[PBEsol on rescaled r2SCAN geometries] Al₃Hf [I4/mmm], free-standing (001) nanofilm (thickness 2.88 nm), D0₂₂ phase, N = 13 layers, double-sided Al termination, 300 K, j ∥ [110] (remark: not checked against measurements): G_ball/W (ΔEF = -0.2 eV) = 14.6 G₀/nm, G_ball/W (ΔEF = -0.1 eV) = 14.3 G₀/nm, G_ball/W (ΔEF = +0.1 eV) = 14.4 G₀/nm, G_ball/W (ΔEF = +0.2 eV) = 14.0 G₀/nm
[PBEsol on rescaled r2SCAN geometries] ditantalum silicide [I4/mcm], free-standing (110) nanofilm (thickness 1.16 nm), 11-atomic-layer slab, both surfaces Ta-terminated, unrelaxed spacing of 0.75 Å to the subsurface Si layer, T = 300 K, transport along [11̄1̄] (remark: not checked against measurements): ballistic conductance normalised to width = 9.52 G₀/nm, ballistic conductance normalised to cross-sectional area = 0.637 ×10¹⁵ S/m², per-area ballistic conductance ratio (G/A)/(G/A)_bulk = 1.44, electrical conductivity normalized to the bulk value for the same constant relaxation time = 1.25
[PBEsol + non-self-consistent spin-orbit coupling on rescaled r2SCAN geometries] tantalum disilicide [P6₂22], free-standing (0001) nanofilm (thickness 0.66 nm), 3-atomic-layer film with current flowing along [112̄0] at 300 K (remark: not checked against measurements): G_ball/W (ΔEF = -0.2 eV) = 5.91 G₀/nm, G_ball/W (ΔEF = -0.1 eV) = 6.20 G₀/nm, G_ball/W (ΔEF = +0.1 eV) = 5.25 G₀/nm, G_ball/W (ΔEF = +0.2 eV) = 5.05 G₀/nm